Within r2SCAN with HSE06 band edges, magnesium at the yttrium position (Mg_Y) in Y₆MoO₁₂ (R3̄) (in the growth that favours it most) (remark: further charges may be stable) is found to have a formation energy at the VBM for charge state +1 of 0.72 eV and a formation energy at the VBM for charge state -1 of 3.05 eV.

Within r2SCAN+U, the Ca₃Fe₄V₆O₂₄(001) surface (P1̄) (terminated by FeO₂ over V) is found to have a local magnetic moment of the topmost Fe atoms of 3.77 μB.

Ti(SeO₃)₂ (P2₁/c) was studied in DFT-r2SCAN, where its shortest Se–O bond length equals 1.69 Å and its shortest Ti–O bond length equals 1.92 Å.

Within r2SCAN+U, the potassium nickel trichloride(101̄0) surface (P6₃cm) (terminated by Cl over KNiCl, from the bulk band edges) is found to have an electron affinity of 4.0 eV.